Simulation summary

formula, space group, system, functional, remark, result
BaCuN, C2/c, -, r²SCAN, -, formation enthalpy -0.49 eV/atom
iridium(III) selenide, R-3c, -, HSE06 + SOC, -, intrinsic carrier density at 600 K 3.3e+15 cm⁻³; intrinsic carrier density at 900 K 2.6e+17 cm⁻³
BaSrZnP2, Cmc21, -, r2SCAN + SOC, "The undoped crystal's own electrons and holes change the coefficient by 10 μV/K or more up to 10¹⁸ per cm³ at 900 K, and the second set's often at heavier doping and lower temperature too. Those values hang on the gap, and on giving electrons and holes the same relaxation time. r2SCAN usually makes a gap too narrow. HSE06 gives these bands a gap of 1.28 eV", intrinsic carrier density at 600 K 4.3e+15 cm⁻³; intrinsic carrier density at 900 K 1.9e+17 cm⁻³
MgSiTeO6, P-31c, at a temperature of 600 K, r²SCAN, -, ω at 50% κ_ph accumulation 98 cm⁻¹; ω at 90% κ_ph accumulation 239 cm⁻¹
molybdenum disulfide, P-6m2, -, r2SCAN+rVV10 and r2SCAN, -, centre of the most intense infrared absorption band 385 cm⁻¹; IR intensity of the most intense mode 37.9 km/mol; total integrated IR intensity 39.7 km/mol; highest longitudinal-optic (LO) polar mode frequency 472 cm⁻¹
rhodium tetrafluoride, P2_1/c, -, r2SCAN+rVV10, without LO-TO splitting, highest-frequency Γ mode without LO–TO splitting 687 cm⁻¹
Sr2YAlS5, Cmc2_1, -, r²SCAN, -, average on-site IFC (Sr) 72 N/m; average on-site IFC (Y) 152 N/m; average on-site IFC (Al) 193 N/m; average on-site IFC (S) 112 N/m
NaSr3Be3(BO3)3F4, R3m, -, HSE, -, electronic dielectric constant 2.43; index of refraction (n) 1.56; birefringence 0.054; sub-gap reflectivity R 0.048; electronic polarizability volume 20.5 Å³ per formula unit